Simulation summary

crystal, space group, case, functional, DOS near E_F (about ±0.4 eV) [states/eV per atom], DOS spin polarization near E_F [%], net μ_spin per cell [μ_B], maximum local spin moment [μ_B]
tetragonal FePdNi2, "P4/mmm, No. 123", "neutral antisite Ni on the Fe sublattice, calculated in a cell of 32 atoms", r2SCAN, 0.719, -62.25, 38.08, 3.301